Simulation summary

Calculations on trigonal KLuSe₂ (No. 164) (biaxial ε∥ = +1%, (10-10) plane) with HSE06 hybrid DFT yield a calculated E_gap of 2.89 eV.

With optB88-vdW, we obtain for Ba2AgAu4Sb3 (P-4m2) a calculated E_gap of 0.00 eV.